α-In₂Se₃-type Al₂Se₂Te QL, atomic order Se-Al-Se-Al-Te (bottom first), the polar form is the one with its fourfold metal below, uniform polarization reversal at fixed lattice, starting with the fourfold metal below and sixfold above, s is the path length over all atoms
functional: r2SCAN+rVV10
remark: not checked against measurements
height of the middle anion above the metals' mean at s = 2.5 Å: -0.03 Å
height of the middle anion above the metals' mean at s = 2.92 Å: -0.16 Å
height of the middle anion above the metals' mean at s = 3.24 Å: -0.22 Å
height of the middle anion above the metals' mean at s = 3.61 Å: -0.28 Å
height of the middle anion above the metals' mean at s = 3.96 Å: -0.33 Å
height of the middle anion above the metals' mean at s = 4.31 Å: -0.36 Å